We ran DFT (r2SCAN) on the neutral Cd vacancy (V$_{\mathrm{Cd}}$) (site 1 of 2) in NaCdSbS$_{3}$ [C2/c] (24-atom cell, chemical potentials of the pure elements) and found that its formation energy is 3.52 eV.
When a neutral Si-on-Ge antisite in GeSi7 [Pmma] (32-atom cell, Si-rich) is calculated with WC, the formation energy is 0.04 eV.
When a neutral palladium-on-gallium antisite in Pd₄CuGaAs [P4/mmm] (28-atom cell, from the pure elements) is calculated with r2SCAN+D3(BJ)-ATM, the formation energy is 1.28 eV.
We ran r2SCAN+SOC on a neutral H interstitial defect (H$_{\mathrm{i}}$) in NbPt$_{7}$ [C2/m] (32-atom supercell, Pt-rich conditions) (remark: doubtful: it includes the strain energy of another functional's geometry) and found that its formation energy is 0.63 eV.
We ran DFT-PBEsol on the neutral Pt vacancy (V$_{\mathrm{Pt}}$) in PtNiPb$_{2}$O$_{6}$ [R3] (40-atom cell, chemical potentials of the pure elements) (remark: not the ground state; doubtful) and found that its formation energy is 0.47 eV.
When the neutral Se vacancy (V$_{\mathrm{Se}}$) (site 3 of 3) in Y$_{6}$ZnSe$_{5}$ [C2/m] (36-atom cell, chemical potentials of the pure elements) is calculated with hybrid DFT (HSE06) (remark: doubtful: it includes the strain energy of another functional's geometry), the formation energy is 4.52 eV.
When the neutral P vacancy (V$_{\mathrm{P}}$) (next to 6 Pd and 3 Sc) in ScPdP [P31m] (27-atom cell, chemical potentials of the pure elements) is calculated with SevenNet-0 (machine-learned potential), the formation energy is 1.72 eV.
We ran PET-MAD-S 1.6 (machine-learned potential) on neutral Hf on the Ti site (Hf$_{\mathrm{Ti}}$) in Hf$_{2}$Ti$_{2}$N$_{3}$ [P-1] (35-atom cell, chemical potentials of the pure elements) and found that its formation energy is 0.56 eV.
When a neutral native In interstitial (In$_{\mathrm{i}}$) in MgCdIn$_{4}$O$_{8}$ [R3m] (28-atom cell, chemical potentials of the pure elements) is calculated with DFT-PBEsol, the formation energy is 3.69 eV.
When the neutral W vacancy (V$_{\mathrm{W}}$) (next to 1 Mo and 7 W) in W$_{4}$Mo$_{3}$ [R3m] (28-atom supercell, Mo-rich conditions) is calculated with hybrid DFT (HSE06) (remark: doubtful: it includes the strain energy of another functional's geometry), the formation energy is 4.16 eV.
When a neutral Sc vacancy (4-fold site) in YSc4CuS8 [R3m] (28-atom cell, from the pure elements) is calculated with SCAN+rVV10 (remark: doubtful: it includes the strain energy of another functional's geometry), the formation energy is 7.72 eV.
We ran hybrid DFT (HSE06) on the neutral N vacancy (V$_{\mathrm{N}}$) in Hf$_{3}$C$_{2}$N [P-3m1] (54-atom cell, chemical potentials of the pure elements) (remark: doubtful: it includes the strain energy of another functional's geometry) and found that its formation energy is 3.23 eV.
We ran BEEF-vdW on the neutral Ba vacancy (V$_{\mathrm{Ba}}$) in BaSrAgSb [F-43m] (32-atom cell, chemical potentials of the pure elements) (remark: doubtful: it includes the strain energy of another functional's geometry) and found that its formation energy is 2.27 eV.
We ran hybrid DFT (HSE06) on neutral W on the Al site (W$_{\mathrm{Al}}$) (site 1 of 2) in WAlN$_{2}$ [P3m1] (32-atom cell, chemical potentials of the pure elements) (remark: doubtful: it includes the strain energy of another functional's geometry) and found that its formation energy is 2.52 eV.
When a neutral Sn vacancy in MgTl2SnS4 [I-42m] (32-atom cell, from the pure elements) is calculated with PET-MAD-S 1.6 (machine-learned potential) (remark: doubtful: the cell's symmetry or starting geometry may have kept it from a lower structure), the formation energy is 6.07 eV.
We ran MACE-MPA-0+D3(BJ) (machine-learned potential) on neutral Te on the S site (Te$_{\mathrm{S}}$) (site 2 of 4) in Mo$_{4}$S$_{4}$SeTe$_{3}$ [Cm] (24-atom cell, chemical potentials of the pure elements) and found that its formation energy is 1.16 eV.